Computed values

Compound, System, Method, Remark, Energy change on splitting the molecule into two hydroxyl groups [eV]
one added water molecule (whole or as two hydroxyls) in amorphous In-Zn oxide (In:Zn = 1:2), "at a site beside a void where it rests at charge 0 as two hydroxyls, with O bonded to Zn at 1.96 Å, Zn at 1.99 Å, In at 2.21 Å, and O bonded to Zn at 1.95 Å, Zn at 2.11 Å", DD-PBE0, "a learned potential made the glass; not checked against measurements, and a related check on crystals missed; one site in one model", -0.13
single H2O inserted into amorphous In-Ga-Zn oxide (10:1:1 cation ratio) as an intact molecule or an OH pair, "at a site beside a void where it rests at charge 0 as two hydroxyls, with O bonded to In at 2.12 Å, In at 2.29 Å, In at 2.30 Å, and O bonded to In at 2.09 Å, In at 2.14 Å", HSE06 (relaxed in HSE06), "a learned potential made the glass; not checked against measurements, and a related check on crystals missed; one site in one model", -0.30